| Formula | System | Method | Remark | Shift of the onset of the O K-edge absorption (relative to the same atom without the defect) [eV] | Shift of the centroid of the O K-edge absorption (relative to the same atom without the defect) [eV] |
|---|---|---|---|---|---|
| amorphous indium-gallium oxide (2:1 In:Ga) | O atom (neighbours Ga at 1.80 Å (which has 4 O), Ga at 1.81 Å (4 O); 1.99 Å from the defect) at an O vacancy (charge 0; the missing O was bonded to 2 In and 1 Ga; nearest metals In at 1.7 Å, In at 1.7 Å, Ga at 2.6 Å, Ga at 3.1 Å and Ga at 3.3 Å) | LAK with a full core hole on r2SCAN geometries | such values missed their lab check; a learned potential made the glass; it may ionize in a larger cell | -0.76 | 0.04 |
| InGaZnO4 (amorphous, quench rate = 270 K/ps) | O atom (neighbours Zn at 1.87 Å (which has 3 O), Ga at 1.94 Å (5 O), In at 2.18 Å (6 O), Ga at 2.20 Å (5 O); 2.79 Å from the defect) at an O vacancy (charge +2; the missing O was bonded to 1 Ga and 2 Zn; nearest metals Zn at 2.2 Å, Zn at 2.4 Å, Ga at 2.5 Å, Ga at 2.7 Å and Ga at 2.7 Å) | r2SCAN with half a core hole | such values missed their lab check; a learned potential made the glass; includes a lasting rearrangement of the glass | -0.30 | -0.28 |
| amorphous In-Ga-Zn oxide (In:Ga:Zn = 3:2:1) | O atom (of a hydroxyl; neighbours Ga at 1.88 Å (which has 4 O), Zn at 2.07 Å (5 O); H at 0.969 Å; 0.97 Å from the defect) at interstitial H (charge +1; as a hydroxyl; nearest metals Ga at 2.4 Å, Zn at 2.5 Å, Ga at 2.8 Å, Zn at 2.9 Å and Ga at 3.1 Å) | LAK with a full core hole on r2SCAN geometries | such values missed their lab check; a learned potential made the glass | 1.18 | 0.49 |
| amorphous mixed oxide of indium, gallium and zinc in the atomic proportions 2:3:1 | O atom (neighbours Ga at 1.84 Å (which has 4 O), Ga at 1.87 Å (4 O), In at 2.17 Å (5 O); 2.86 Å from the defect) at an O vacancy (charge +2; the missing O was bonded to 2 Ga and 1 Zn; nearest metals Zn at 2.2 Å, In at 2.5 Å, Ga at 2.7 Å, Ga at 3.0 Å and Zn at 3.2 Å) | r2SCAN with a full core hole | such values missed their lab check; a learned potential made the glass | 0.15 | -0.09 |
| amorphous In-Ga-Zn oxide (In:Ga:Zn = 3:1:1) | O atom (of a hydroxyl; neighbours In at 2.10 Å (which has 6 O), In at 2.11 Å (5 O), In at 2.25 Å (6 O); H at 0.991 Å; 0.99 Å from the defect) at interstitial H (charge +1; as a hydroxyl; nearest metals In at 2.3 Å, In at 2.6 Å, In at 2.7 Å, In at 2.9 Å and In at 3.3 Å) | LAK with a full core hole on r2SCAN geometries | such values missed their lab check; a learned potential made the glass; includes a lasting rearrangement of the glass | 2.40 | 1.17 |
| amorphous mixed oxide of indium, gallium and zinc in the atomic proportions 3:1:2 | O atom (neighbours Zn at 1.95 Å (which has 4 O), Zn at 2.14 Å (4 O), In at 2.16 Å (5 O), In at 2.25 Å (5 O); 2.63 Å from the defect) at an O vacancy (charge 0; the missing O was bonded to 1 In and 3 Zn; nearest metals In at 1.7 Å, Zn at 2.0 Å, Zn at 2.3 Å, Zn at 2.5 Å and Zn at 3.4 Å) | LAK with a full core hole on r2SCAN geometries | such values missed their lab check; a learned potential made the glass; it may ionize in a larger cell | 0.01 | 0.11 |
| amorphous indium-zinc oxide (2:1 In:Zn) | O atom (of a hydroxyl; neighbours Zn at 1.99 Å (which has 4 O), In at 2.15 Å (5 O), Zn at 2.32 Å (5 O); H at 0.987 Å; 0.99 Å from the defect) at interstitial H (charge +1; as a hydroxyl; nearest metals Zn at 2.3 Å, Zn at 2.4 Å, In at 2.7 Å, Zn at 2.9 Å and In at 2.9 Å) | r2SCAN with a full core hole | such values missed their lab check; a learned potential made the glass | 2.09 | 0.92 |
| amorphous mixed oxide of indium, gallium and zinc in the atomic proportions 10:1:1 | O atom (neighbours In at 2.13 Å (which has 5 O), In at 2.14 Å (5 O), In at 2.29 Å (5 O), In at 2.29 Å (5 O); 2.79 Å from the defect) at an O vacancy (charge +2; the missing O was bonded to 3 In and 1 Zn; nearest metals In at 2.0 Å, Zn at 2.2 Å, In at 2.2 Å, In at 2.9 Å and Zn at 3.1 Å) | LAK with a full core hole on r2SCAN geometries | such values missed their lab check; a learned potential made the glass; includes a lasting rearrangement of the glass | 0.37 | -0.06 |